| Formula | Functional | Remark | Static dielectric constant |
|---|---|---|---|
| amorphous SiBON (20.1 at.% Si, 18.5 at.% B, 48.5 at.% O and 12.9 at.% N) | DFT (r2SCAN) | a learned potential made the glass | 4.044 |
| Al-Ge-Si-O glass (cation ratio Al:Ge:Si = 78:17:5) | DFT (r2SCAN) | a learned potential made the glass | 8.790 |
| amorphous indium germanium oxide (In₀.₇₆Ge₀.₂₄O₁.₆₂) | DFT (r2SCAN) | a learned potential made the glass | 14.988 |
| amorphous silicon phosphorus oxide (Si₀.₈₂P₀.₁₈O₂.₀₉) | DFT (r2SCAN) | a learned potential made the glass | 4.058 |
| amorphous Ta60Hf40 oxide | DFT (r2SCAN) | a learned potential made the glass | 19.303 |
| amorphous Ge5Se95 | DFT (r2SCAN) | a learned potential made the glass | 8.285 |
| amorphous As-Se-Ge (40 at.% Se and 15 at.% Ge, balance As) | DFT (r2SCAN) | a learned potential made the glass | 11.360 |
| amorphous Te-Se-Ge (31 at.% Se and 20 at.% Ge, balance Te) | DFT (r2SCAN) | a learned potential made the glass | 20.216 |
| amorphous Ta59Ba23Si18 oxide | DFT (r2SCAN) | a learned potential made the glass | 14.459 |
| amorphous SiZrMgON (20.8 at.% Si, 8 at.% Zr, 7.6 at.% Mg, 60.4 at.% O and 3.2 at.% N) | DFT (r2SCAN) | a learned potential made the glass | 8.724 |
| amorphous zirconium titanium oxide (Zr₀.₆₁Ti₀.₃₉O₂) | DFT (r2SCAN) | a learned potential made the glass | 25.044 |
| amorphous silicon lanthanum oxide (La/(Si+La) = 0.33) | DFT (r2SCAN) | a learned potential made the glass | 9.750 |
| amorphous aluminum silicon oxide (Si/(Al+Si) = 0.37) | DFT (r2SCAN) | a learned potential made the glass | 6.733 |
| amorphous niobium tantalum titanium tellurium oxide (Te/(Nb+Ta+Ti+Te) = 0.25, Ta/(Nb+Ta+Ti+Te) = 0.24, Ti/(Nb+Ta+Ti+Te) = 0.16) | DFT (r2SCAN) | a learned potential made the glass | 22.008 |
| amorphous zirconium aluminum titanium oxide (Al/(Zr+Al+Ti) = 0.13, Ti/(Zr+Al+Ti) = 0.12) | DFT (r2SCAN) | a learned potential made the glass | 20.647 |
| amorphous zinc tin gallium oxide (Sn/(Zn+Sn+Ga) = 0.3, Ga/(Zn+Sn+Ga) = 0.15) | DFT (r2SCAN) | a learned potential made the glass | 13.818 |
| amorphous IZO (In:Zn = 90:10) | DFT (r2SCAN) | a learned potential made the glass | 15.543 |
| amorphous Si58Mg42 oxynitride with 41% N | DFT (r2SCAN) | a learned potential made the glass | 8.988 |
| amorphous Ta69Hf31 oxide | DFT (r2SCAN) | a learned potential made the glass | 16.402 |
| amorphous silicon lanthanum oxide (La/(Si+La) = 0.4) | DFT (r2SCAN) | a learned potential made the glass | 12.398 |
| amorphous In43Al28Sn21Zn8 oxide | DFT (r2SCAN) | a learned potential made the glass | 13.016 |
| amorphous aluminum boron germanium oxide (B/(Al+B+Ge) = 0.17, Ge/(Al+B+Ge) = 0.16) | DFT (r2SCAN) | a learned potential made the glass | 8.343 |
| amorphous HfYON (31.5 at.% Hf, 7.9 at.% Y, 32.1 at.% O and 28.5 at.% N) | DFT (r2SCAN) | a learned potential made the glass | 22.928 |
| amorphous Hf50La50 oxide | DFT (r2SCAN) | a learned potential made the glass | 21.654 |